Calculated properties

With HSE06, we obtain for Ba4Si3GeN8 (space group P-4) a median optical transition energy of 8.577 eV.
With PBEsol, we obtain for Mg2GaAl3O8 (space group R3m) a median optical transition energy of 11.52 eV.
Calculations on YBiMo2N6 (space group C2/c) with HSE06 yield a median optical transition energy of 5.564 eV.
Calculations on BeHg3S4 (space group P-43m) with sX-LDA yield a median optical transition energy of 5.145 eV.
With PBE0, we obtain for wurtzite AlAs (space group P63mc) a median optical transition energy of 5.848 eV.
With TM, we obtain for Na2TlNbO4 (space group I-42m) a median optical transition energy of 6.813 eV.
With EV93, we obtain for SrAg2GeS4 (space group I222) a median optical transition energy of 5.932 eV.
Calculations on carbon (space group Fd-3m) with TASK yield a median optical transition energy of 12.25 eV.
Calculations on cadmium pyrotantalate (space group C2/m) with r²SCAN-L yield a median optical transition energy of 7.959 eV.
Calculations on Tl3WO3F3 (space group R3) with r2SCAN yield a median optical transition energy of 6.904 eV.
With vdW-DF2, we obtain for VS2H (space group R3m) a median optical transition energy of 3.210 eV.
Calculations on CdHgMg3Se5 (space group Cm) with HSE06 yield a median optical transition energy of 6.202 eV.
Calculations on YScGa6Al4N12 (space group C2) with RS-DDH yield a median optical transition energy of 8.525 eV.
With PBEsol, we obtain for lithium metathiogermanate (space group Imm2) a median optical transition energy of 6.093 eV.
Calculations on As substituting for N in AgH4WNS4 (space group I-4) (1 in 4) with TASK yield a median optical transition energy of 5.739 eV.
With r2SCAN, we obtain for ScInCrWO8 (space group P3m1) a median optical transition energy of 5.881 eV.
Calculations on Na3TeF (space group Pm-3m) with MS-PBEl yield a median optical transition energy of 5.988 eV.
With HSE06+BSE, we obtain for PbZrO3 (space group R-3c) a median optical transition energy of 6.005 eV.
With HSE06, we obtain for iron trialuminide (space group P4_2/mnm) a median optical transition energy of 3.618 eV.
Calculations on CuGaTeS (space group Cc) with HSE06 yield a median optical transition energy of 5.200 eV.
With HSE06, we obtain for sinoite (disilicon dinitride oxide) a median optical transition energy of 12.85 eV.
With GW (G0W0@r²SCAN), we obtain for LaBiO2I2 (space group P4mm) a median optical transition energy of 6.838 eV.
Calculations on aluminium carbide (space group C2/m) with LDA yield a median optical transition energy of 5.634 eV.
Calculations on RuAl3 (space group P4_2/mnm) with r²SCAN-L yield a median optical transition energy of 2.948 eV.
Calculations on PbTaNbV2O11 (space group R3m) with rSCAN yield a median optical transition energy of 6.432 eV.
With r2SCAN, we obtain for a S dopant on an O site (S_{O}) (site 1 of 2) in YGe2TaO8 (space group I-4m2) (with 3.12% sulfur) a median optical transition energy of 8.595 eV.
With PBEsol, we obtain for Y5BiSc2O12 (space group P1) a median optical transition energy of 7.748 eV and an energy of mixing ΔE_mix (reference states: Y3ScO6 and Bi3ScO6, both in space group R-3) of 5.054 meV per atom.
Calculations on MgTe (space group Fm-3m) with PBEsol yield a median optical transition energy of 4.200 eV.
Calculations on a Ca dopant on a Zn site (Ca_{Zn}) in zincite (zinc(II) oxide) (1 out of 18) with r2SCAN yield a median optical transition energy of 8.251 eV.
With mTASK, we obtain for Cu2ZnGa2S5 (space group Cm) a median optical transition energy of 7.197 eV.
With HSE06, we obtain for CaMgSn2P4O16 (space group C2/m) a median optical transition energy of 13.81 eV.
With PBEsol+D3(BJ), we obtain for wurtzite BeO (space group P63mc) a median optical transition energy of 13.72 eV.